## yttrium-doped wurtzite AlN (8.33% of cation sites), (0001) film, +2% biaxial strain, one Al44Y4N48 SQS, lowest-barrier unconstrained switching path found, 48 f.u.
HSE06 on r2SCAN+rVV10 geometries results
calculated Eg (at the transition state): 4.46 eV

## tetragonal (P42/nmc) Hf0.5Zr0.5O2 with Ta on 12.5% of the cation sites and N on 6.25% of the anion sites, stress-free, one quasi-random Hf14Zr14Ta4O60N4 cell
DFT-r2SCAN results
remark: not checked against measurements
calculated Eg (counting any defect levels): 3.81 eV

## polar Pca2₁ HfO2 containing La on 12.5% of cation sites together with compensating O-site vacancies on 3.12% of O sites, +2% biaxially strained (001) film, disorder represented by a single Hf28La4O62 SQS, concerted polarization flip via Pbcm as the oxygens pass between cations from one side of their plane to the other
HSE06 on r2SCAN+rVV10 geometries results
remark: the polar phase is strongly distorted; includes an atom's hop to another site
calculated Eg (at the transition state): 4.72 eV

## t-HfO2 (space group P42/nmc) co-doped with 12.5% Al and 6.25% Si on cation sites plus 3.12% compensating V_O per O site, relaxed lattice parameters and positions (zero stress), one Hf26Al4Si2O62 SQS, no configurational averaging
HSE06 on r2SCAN+rVV10 geometries results
remark: not checked against measurements; the tetragonal cell is distorted, and is tetragonal only on average
calculated Eg (counting any defect levels): 5.89 eV

## layered hexagonal phase of AlN containing magnesium at 16.7% and silicon at 16.7% of the cation sites, constrained to stay flat, lattice-matched in plane to wurtzite (0001), biaxially strained by -2%, one SQS supercell (Al32Mg8Si8N48)
r2SCAN+rVV10 results
remark: the same calculation in HSE06 missed its lab check
calculated Eg (counting any defect levels): 3.58 eV

## (Si, C)-codoped zb-Al0.67Sc0.33N (Si on 4.17% of cation sites, C on 4.17% of anion sites), relaxed lattice parameters and positions (zero stress), one Al30Sc16Si2C2N46 SQS, no configurational averaging
DFT-r2SCAN results
remark: the same calculation in HSE06 missed its lab check
calculated Eg (counting any defect levels): 2.60 eV

## bilayer of PtSSe (S-Pt-Se from the bottom) on PtSe2 in AbC BaC stacking, bottom-up stacking notation, uppercase anions, strained into a commensurate 1×1 cell
optB86b-vdW results
remark: not checked against measurements
calculated Eg: 0.55 eV

## polar Pca2₁ HfO2 containing Er on 6.25% of cation sites together with compensating O-site vacancies on 1.56% of O sites, (111) film, 0% biaxial strain, one Hf30Er2O63 SQS, lowest-barrier unconstrained switching path found, 32 f.u.
HSE06 on r2SCAN+rVV10 geometries results
remark: 4f levels left out
calculated Eg (at the transition state): 5.54 eV

## polar Pca2₁ HfO2 containing In on 6.25% of cation sites together with compensating O-site vacancies on 1.56% of O sites, (001) epitaxial film, biaxial strain of +2%, alloy modelled by one Hf30In2O63 SQS, spatially uniform switching via a tetragonal structure
HSE06 on r2SCAN+rVV10 geometries results
remark: the tetragonal structure is no minimum here, so the path may pass by others
calculated Eg (at the transition state): 5.25 eV

## polar orthorhombic (Pca21) ZrO2 with N on 1.56% of the anion sites and Cl on 1.56% of the anion sites, Zr32O62NCl cell at zero stress, coherent polarization reversal in which polar layers become spacers and vice versa
HSE06 on r2SCAN+rVV10 geometries results
remark: the band's highest image may be no saddle; another path to the same state is lower
calculated Eg (at the transition state): 5.34 eV

## B4 Al0.75Sc0.25N with 2.08% cation deficiency and 2.08% nitrogen deficiency in the form of charge-compensating vacancies, relaxed lattice parameters and positions (zero stress), one Al35Sc12N47 SQS, no configurational averaging
DFT (LDA) results
remark: the same calculation in HSE06 missed its lab check
calculated Eg (counting any defect levels): 1.33 eV

## non-polar orthorhombic (Pbcn) Hf0.5Zr0.5O2 with Ca on 3.12% of the cation sites and Ta on 6.25% of the cation sites, stress-free, one quasi-random Zr15Hf14Ta2CaO64 cell
HSE06 on r2SCAN+rVV10 geometries results
remark: not checked against measurements
calculated Eg (counting any defect levels): 5.85 eV